| Compound | Symmetry | System | Theory | Remark | Result |
|---|---|---|---|---|---|
| gallium zinc oxide (amorphous, 1 Ga per 1 Zn) | - | O atom (bonded to 1 Ga and 3 Zn; 2.93 Å from the defect) at an O vacancy holding one H (charge +1; as H on metal; the missing O was bonded to 1 Ga and 3 Zn; nearest metals Ga at 1.9 Å, Zn at 2.1 Å, Zn at 2.7 Å, Ga at 2.8 Å and Zn at 3.1 Å) | r2SCAN | not checked against measurements; a learned potential made the glass; without the cell's charged background, about 0.2 eV higher per unit of positive charge; with the core hole its sign may differ | O 1s BE shift (initial state only) vs. mean O BE of the defect-free film 0.79 eV; O 1s binding energy shift in the initial-state approximation, relative to the same atom without the defect -0.13 eV |
| In-Ga-Zn oxide (amorphous, 2:3:1 metal atomic ratio) | - | O atom (neighbours Ga at 1.89 Å (which has 3 O), Zn at 1.99 Å (4 O), Zn at 2.01 Å (4 O), Zn at 2.20 Å (5 O); 3.11 Å from the defect) at an O vacancy (charge +1; the missing O was bonded to 1 In and 2 Ga; nearest metals In at 1.4 Å, Ga at 2.0 Å, Ga at 2.4 Å, In at 3.3 Å and Zn at 3.5 Å) | HSE06 on r2SCAN geometries | not checked against measurements; a learned potential made the glass; this form is never the stable one in HSE06 | A<sub>iso</sub>(¹⁷O) -36.9 MHz; ¹⁷O HFC tensor principal value of least magnitude -26.3 MHz; principal ¹⁷O hyperfine coupling constant of intermediate magnitude -26.7 MHz; ¹⁷O hyperfine tensor eigenvalue of greatest magnitude -57.7 MHz |
| monoclinic ZrO<sub>2</sub> | P2<sub>1</sub>/c | pair made of a substitutional Ga impurity at the Zr site and a missing O atom, charge -2, spin 1/2, on the O site with 3 Zr at a mean 2.09 Å, about C1 symmetry, nucleus: Zr with 7 O at 2.05 to 2.28 Å, 3.38 Å from the atom with the most spin | HSE06 | hardly checked against measurements for such a metal; much of the isotropic part may be the PAW potential's error; the isotropic part is numerically unsure by about 3 MHz; the orbital term is left out, and may be large; the isotropic part lacks core polarization | a<sub>iso</sub>(⁹¹Zr) 7.48 MHz |
| gallium zinc oxide (amorphous, 5 Ga per 1 Zn) | - | O atom (bonded to 2 Ga and 2 Zn; 3.53 Å from the defect) at interstitial H (charge -1; as a hydroxyl; nearest metals Zn at 2.5 Å, Ga at 2.5 Å, Ga at 2.6 Å, Ga at 2.6 Å and Ga at 2.8 Å) | LAK on r2SCAN geometries | such values missed their lab check; a learned potential made the glass; metals trap two of the electrons | electric quadrupole coupling constant C_Q of the O-17 nucleus 1.80 MHz |
| ferroelectric LiNbO3 | R3c | Sc on Nb's site, in the growth that favours it most, with chemical potentials relative to the elements of -8.06 eV for Sc and -7.72 eV for Nb | r2SCAN with HSE06 band edges | not checked against measurements | formation energy with the Fermi level at midgap 1.24 eV |
| zinc- and hafnium-codoped wurtzite AlN, with 16.7% and 16.7% of cation sites occupied, respectively | - | (0001) epitaxial film, -3% biaxial strain, alloy modeled by one Al<sub>32</sub>Zn<sub>8</sub>Hf<sub>8</sub>N<sub>48</sub> SQS, polarization reversal of 48 formula units along the lowest path found without constraints | r2SCAN | not checked against measurements | polarization reversal barrier 65.7 meV per formula unit |
| (2×1) Si(100) with one fluorine atom chemisorbed on each atom of the surface dimers | - | etch step (*Si)2(*SiF)SiF + F(g) → (*Si)2SiF2 + *SiF• (F• breaking the Si-Si dimer bond; biaxially strained by -2%), lateral cell size: 1.14 nm² | r2SCAN+rVV10 | its k-points omit Γ, so the gap may be too wide | position of the slab's highest filled level prior to reaction, with the vacuum level set to zero -6.60 eV; lowest unoccupied orbital energy of the initial slab on the absolute vacuum scale -5.20 eV |
| an extra Sb atom in amorphous TiSi | - | relaxed from the largest voids, mean over sites | r2SCAN | this method missed its lab check; a learned potential made the glass; single hops understate the barrier to diffusion | E<sub>m</sub> of the easiest single hop 1.69 eV; saddle-point energy of the lowest-barrier hop relative to bulk Sb 2.84 eV |
| RuH<sub>2</sub>(PF<sub>3</sub>)<sub>4</sub> on the (0001) surface of ruthenium precovered with 7.5 oxygen atoms per nm² | - | periodic surface cell of 1.59 square nanometres | r2SCAN+rVV10//rev-vdW-DF2 | the same calculation in rev-vdW-DF2 missed its lab check on clean surfaces; an adsorbed state may be short-lived; it may split as it lands | binding energy to the surface (negative if bound) -1.78 eV |
| pristine Cu(110) slab | - | band of the rock of CH3 bonded to N (the highest in wavenumber of 4 such; one mode per cell) at the reacting site after the step SiMe3(NMe2) → SiMe3* + NMe2*, slab model with a cell area of 1.1 nm² | rev-vdW-DF2 | such values missed their lab check in r2SCAN+rVV10; the product may have lower forms | band position (harmonic approximation) 1187 1/cm |
| corundum (Al<sub>2</sub>O<sub>3</sub>) | - | pair made of a substitutional Ca impurity at the Al site and a substitutional Zr impurity at the Al site, charge +1, spin 1/2, about C1 symmetry, nucleus: Al with 6 O at 1.79 to 2.19 Å, 2.19 Å from the atom with the most spin | HSE06 | the isotropic part lacks core polarization | smallest-magnitude principal value of the ²⁷Al hyperfine tensor -21.7 MHz; aluminum-27 A-tensor principal value ranked second by magnitude -22.8 MHz; aluminum-27 A-tensor principal value with the largest magnitude -23.4 MHz |
| (Al + Mo)-doped rutile TiO<sub>2</sub> (8-f.u. cell, Ti sites substituted with 2 Al and 1 Mo) | - | lowest-energy config. found, stress = 0, s.g. Imm2 | r2SCAN+rVV10 | not checked against measurements; another form of the cell is lower in this method; functionals give different space groups | Δr<sub>max</sub>(Ti) from the ideal site 0.15 Å; Δr<sub>max</sub>(Al) from the ideal site 0.03 Å |
| magnesium- and titanium-codoped wurtzite GaN, with 16.7% and 16.7% of cation sites occupied, respectively | - | (0001) layer biaxially strained by +2%, one Ga<sub>32</sub>Mg<sub>8</sub>Ti<sub>8</sub>N<sub>48</sub> quasirandom cell, no configurational averaging | r2SCAN+rVV10 | - | mean BEC of Ga perpendicular to c 2.75 e; mean Z*<sub>zz</sub> of Ga (z ∥ c) 2.86 e; mean BEC of Mg perpendicular to c 1.91 e; mean Z*<sub>zz</sub> of Mg (z ∥ c) 2.12 e; mean BEC of Ti perpendicular to c 3.49 e; mean Z*<sub>zz</sub> of Ti (z ∥ c) 3.90 e |
| 6-layer WS<sub>2</sub> in the AbA–BcB–CaC–AbA–CaC–AbA stacking order (bottom to top) | - | stacking listed bottom to top, anions in uppercase | HSE06 on r2SCAN+rVV10 geometries | not checked against measurements | wavefunction weight on layer 5 from the bottom at the conduction band edge E<sub>c</sub> 0.00 %; wavefunction weight on layer 6 from the bottom at the conduction band edge E<sub>c</sub> 0.00 % |
| β-ZrF<sub>4</sub>(100) surface | - | top Zr atom (originally bonded to 6 F) carrying 4 OH (the surface has 4 F fewer), in-plane supercell area: 1.54 nm2 | r2SCAN+rVV10 | - | Bader charge of the Zr atom 2.79 e; total Bader charge of the ligands -2.54 e; displacement of the Zr atom away from the surface 0.10 Å; shortest zirconium–surface bond length 2.10 Å; remaining surface coordination of the Zr atom, ligands excluded 2 |
| heterostructure of SiO<sub>2</sub> on 4H-SiC with (1-100) substrate orientation | - | O atom (bonded to 1 C at 1.47 Å and 1 Si at 1.65 Å with an angle of 128°; 5.0 Å from the defect's centre; 1.2 Å into the amorphous SiO2 from the interface) at an O vacancy (charge 0; 0.3 Å into the amorphous SiO2 from the interface) in a stack | PBEsol ΔSCF on HSE06 geometries | atoms' shifts narrowly missed their lab check; one small model of the interface | ΔE<sub>B</sub>(O 1s) relative to the same atom in the defect-free system 0.03 eV; initial-state term of ΔE<sub>B</sub>(O 1s) relative to the same atom in the defect-free model 0.04 eV; contribution of final-state screening to the oxygen 1s XPS shift compared with the same atom without the defect -0.01 eV |
| interstitial hydrogen near the interface between amorphous Al<sub>2</sub>O<sub>3</sub> and monolayer MoS<sub>2</sub> | - | site 0.4 Å deep in the MoS<sub>2</sub> monolayer from interface 1, bound to 1 O (charge +1) or to 1 S (charge -1) | TASK | one site in one model; a metastable level in HSE06; includes a wider rearrangement of the stack; the same calculation in HSE06 missed its lab check | CTL (0/-1) referenced to the VBM of single-layer MoS<sub>2</sub> 1.67 eV |
| ZrSiO<sub>4</sub> glass | - | one H2O molecule, at one cell's bottleneck, in a ring of 4 Zr, 3 Si and 7 O atoms, centred 2.29 Å from the nearest atom of the undisturbed glass, closest contact H to O 1.90 Å | transition-state theory on r2SCAN+rVV10 | not checked against measurements; a learned potential made the glass; may hold only below about 10^-7 Pa; for the intact gas, which may also react with the glass; uncertain by an order of magnitude or more; a real film may be far more permeable | log10 of that cell's dilute-gas permeability in mol/(m s Pa) at 25 °C -13.0 |
| an extra C atom in amorphous Ta50C25N25 | - | in one cell, at the highest saddle of the easiest endless path, with nearby atoms C 1.33, Ta 1.96, Ta 2.23, Ta 2.34 Å away | r2SCAN | a learned potential made the glass | partial charge on carbon from Bader analysis -1.21 e; est. partial vol. of C 10.6 Å^3; maximum host-atom displacement d<sub>max</sub> (found for tantalum) 0.69 Å |
| ZrS<sub>2</sub> under ZrSSe (S-Zr-Se from the bottom), AbC BaC-stacked bilayer | - | stacking sequence read from the bottom up, capital letters denote anions, lattice-matched by strain | optB86b-vdW | not checked against measurements; sensitive to the choice of valence shells | total energy minus that of the AbC AcB-stacked structure -1.08 meV per unit cell; interlayer distance between facing atomic planes 2.993 Å |
| monoclinic P21/c Hf<sub>0.75</sub>Zr<sub>0.25</sub>O<sub>2</sub> doped with 3.12% Ti on the cation sites | - | fully relaxed, single Hf<sub>23</sub>Zr<sub>8</sub>TiO<sub>64</sub> SQS | PBEsol | not checked against measurements | energy difference from the polar Pca2_1 phase, E − E(Pca2_1) -60.6 meV per formula unit |
| a CuInP2S6-type monolayer of CuSbP2Se6 | - | relaxed from a polar start, dipole pointing up | LDA | not checked against measurements; another form is lower than the polar one | vacuum-aligned VBM (upper-side vacuum) -5.359 eV; energy of the conduction band bottom with the top-side vacuum level set to zero -4.324 eV |
| N2 O1 Si2 | - | Si PKA, sinoite structure with axes ordered c < b < a, struck atom with 3 N and 1 O neighbours, 200-atom supercell at 0 K, kicked along [0.15 0.22 -1], 48° from pointing at a bonded neighbour, on a path that misses the N atom 3.1 Å ahead by 0.8 Å, one trajectory after a 61.6 eV recoil | r2SCAN molecular dynamics | - | PKA displacement at t = 413.06 fs 0.36 Å; PKA displacement at t = 620.26 fs 0.19 Å |
| Zn in place of one Ti atom 4.6 Å below the Si/Ti-terminated C54-TiSi2(131) surface | - | axes a < b < c | rev-vdW-DF2 | - | height of the zinc atom over the uppermost atoms of the pristine surface -4.56 Å; Δr(Zn) relative to the lattice site 0.05 Å; Zn–Si nearest-neighbour distance 2.60 Å; partial charge on Zn from Bader analysis 0.17 e; maximum displacement of the host atoms 0.23 Å |
| hydroxylated (-111) face of monoclinic-phase HfO<sub>2</sub> bearing 2.3 terminal and 2.3 bridging OH groups per square nanometer | - | surface O atom (bonded to 3 Hf, and to Al of the adsorbate; 1.4 Å below the adsorbate-free surface's top heavy atom) beside intact adsorbed AlHMe2, coverage 0.76 × 10¹⁴ cm⁻² | r2SCAN ΔSCF on r2SCAN+rVV10 geometries | its lab check passed, but had no case like this; a bond of the surface opens | O 1s BE (vs. E<sub>vac</sub> of the adsorbate-free surface, one-point calibration to experiment) 535.15 eV; binding energy offset of the oxygen 1s photoemission peak from the substrate's own peak -0.05 eV; initial-state O 1s chemical shift referenced to the substrate signal -0.26 eV; final-state relaxation term in BE(O 1s) − BE(substrate O 1s) 0.21 eV |
| amorphous Ta3N5 | - | reaction Ta-N + NH3 → Ta-NH2 + H-N of one molecule with one Ta-N bond, at one 2.2 Å bond picked for a low transition state and for a low product, with the attacked Ta bonded to 6 N, and the leaving N to 3 Ta at angles of 94° and 172° to the bond, with the molecule beside it, before it reacts | r2SCAN+rVV10 | a learned potential made the glass; other bonds change too | distance of the departing nitrogen atom from the attacked tantalum atom 2.40 Å; internuclear distance r between the attacked tantalum and the nitrogen of the attacking molecule 2.47 Å; r(N_mol···H_transferred) 1.07 Å; interatomic distance between the departing N and the migrating H 1.64 Å |
| MgAl2O4 spinel | Fd-3m | K on Al's site, with the pure elements as reservoirs | HSE06 | not checked against measurements | defect formation energy at the valence band maximum (q = -2) 15.56 eV |
| In<sub>2</sub>O<sub>3</sub> in the amorphous phase | - | O atom (bonded to 3 In; 3.66 Å from the defect) at an O vacancy (charge 0; the missing O was bonded to 3 In; nearest metals In at 1.9 Å, In at 2.0 Å, In at 2.3 Å, In at 2.5 Å and In at 3.4 Å) | HSE06 on r2SCAN geometries | such values missed their lab check; a learned potential made the glass; it may ionize in a larger cell; includes a lasting rearrangement of the glass | electric quadrupole coupling constant C_Q of the O-17 nucleus 2.83 MHz |
| hydrogenated a-Si containing 10 atomic percent hydrogen (represented by H<sub>12</sub>Si<sub>108</sub>) | - | reaction Si-H + CH3OH → Si-OCH3 + H2 of one molecule with one Si-H bond, single 1.5 Å Si–H bond, a low-TS choice, attacked Si with r(Si–H) = 1.50 Å and r(Si–Si) = 2.32, 2.36, 2.37 Å, leaving H linked to 1 Si | PBE0-D3(BJ) on r2SCAN+rVV10 geometries | barely checked against measurements; a learned potential made the glass; other bonds change too; probably about 0.2 eV too low, to judge by coupled cluster on molecules; includes the molecule's move from another atom, where it may react more easily | energy barrier relative to the most stable pre-reaction complex at the bond 1.69 eV |
| cubic Sc2O3 | Ia-3 | interstitial W, with the pure elements as reservoirs | HSE06 | a lower state may be missing; an unsure finite-size correction; a hybrid suits this metal reservoir poorly; not checked against measurements | defect formation energy at the valence band maximum (q = +6) -9.86 eV |
| α-quartz SiO<sub>2</sub>(0001) with 9.7 geminal silanols per nm² | - | reaction O-H* + InMe3 → O-InMe2* + CH4 (first ligand exchange), 1.44 nm² simulation cell | transition-state theory on ωB97M-V//r2SCAN+rVV10 | r2SCAN+rVV10 missed its lab check on barriers | log10 of the gas-surface reaction rate in s⁻¹ per free site at a reactant gas pressure of 1 Torr and 100 °C 1.1; log10 of the gas-surface reaction rate in s⁻¹ per free site at a reactant gas pressure of 1 Torr and 200 °C 0.9; log10 of the gas-surface reaction rate in s⁻¹ per free site at a reactant gas pressure of 1 Torr and 300 °C 0.8; log10 of the gas-surface reaction rate in s⁻¹ per free site at a reactant gas pressure of 1 Torr and 400 °C 0.7; log10[k(100 °C)/s⁻¹], starting from the adsorbed state 4.2; log10[k(200 °C)/s⁻¹], starting from the adsorbed state 5.9 |
| β-Si<sub>3</sub>N<sub>4</sub>(10-10) surface bearing 4.5 NH<sub>2</sub> and 4.5 NH per nm², with 0.8 HCl per nm² adsorbed | - | reaction HCl(g) → HCl(surface, split or whole), in-plane supercell area: 1.32 nm2 | rev-vdW-DF2//r2SCAN+rVV10 | not checked against measurements | mean ΔE<sub>rxn</sub> from zero up to this coverage -1.47 eV |